Simulation summary

GeSi2O6 (C222) | HSE06 hybrid DFT | calculated energy gap 6.54 eV